Calculated properties

Formula & Case & Theory & Remark & Median energy of its other sites above the most stable [eV] \\
\hline
an extra H atom in amorphous Ta36Si14N50 & mean over cells & r²SCAN on a learned potential's geometries & a learned potential made the glass; too high, as those sites weren't relaxed in DFT & 1.42 \\
one additional N atom incorporated in an amorphous Ti37Al27C36 matrix & mean over cells & r²SCAN on a learned potential's geometries & a learned potential made the glass; too high, as those sites weren't relaxed in DFT & 2.54 \\
an extra H atom in amorphous Ti35Al15N50 & mean over cells & r²SCAN on a learned potential's geometries & a learned potential made the glass; too high, as those sites weren't relaxed in DFT & 1.81 \\
an extra O atom in amorphous Ir45Ta55 & mean over cells & r²SCAN on a learned potential's geometries & a learned potential made the glass; too high, as those sites weren't relaxed in DFT & 2.24 \\
one additional C atom incorporated in an amorphous Ta4N5 matrix & mean over cells & r²SCAN on a learned potential's geometries & a learned potential made the glass; too high, as those sites weren't relaxed in DFT & 3.21 \\
one additional H atom incorporated in an amorphous Ir45Ta55 matrix & mean over cells & r²SCAN on a learned potential's geometries & a learned potential made the glass; too high, as those sites weren't relaxed in DFT & 0.90 \\
an extra H atom in amorphous Mo2C & mean over cells & r²SCAN on a learned potential's geometries & a learned potential made the glass; too high, as those sites weren't relaxed in DFT & 0.70 \\
one additional O atom incorporated in an amorphous Mo2C matrix & mean over cells & r²SCAN on a learned potential's geometries & a learned potential made the glass; too high, as those sites weren't relaxed in DFT & 2.34 \\